Within HSE06, interstitial Cr (Cr(i)) in diamond-cubic Ge (at the measured lattice, charge +1, spin 5/2, about Td symmetry) is found to have a net spin on all the Cr atoms of 4.23 electrons and a net spin on all the Ge atoms of 0.77 electrons. A substitutional Cr impurity at the Ga site (Cr(Ga)) in cubic GaP (charge 0, spin 3/2, about C3v symmetry) was studied in r2SCAN on HSE06 geometries, where its net spin on all the Cr atoms equals 3.15 electrons, its net spin on all the Ga atoms equals 0.15 electrons and its net spin on all the P atoms equals -0.30 electrons. A substitutional Cr impurity at the Si site (Cr(Si)) in zincblende SiGe (an ordered alloy, charge 0, spin 1, about Td symmetry) was studied in PBEsol on HSE06 geometries (remark: may be spin-contaminated), where its net spin on all the Cr atoms equals 2.91 electrons, its net spin on all the Ge atoms equals -0.62 electrons and its net spin on all the Si atoms equals -0.29 electrons.